{"formula": "In3Sc2YS6", "sg": "C2/m, #12", "case": "on the lattice of YSc2In3Se6", "xc": "HSE06", "calculated smallest direct gap [eV]": 1.860}